At the optB88-vdW on rev-vdW-DF2 geometries level, an ordered monolayer of the phosphonic acid C11H25O3P (R-PO(OH)2 → RPO3H* + H*, R = undecyl, H* on a surface anion) on α-Al₂O₃ (surface orientation (0001), no adsorbates) (5.11 molecules per nm², 1 per cell) (remark: this kind of calculation missed its lab check; such changes were mostly too negative; protons moved, so the layer isn't quite the equation's product; includes a rearrangement of the surface) shows a change in work function on coating (the step in the vacuum level, with no band bending) of -0.13 eV.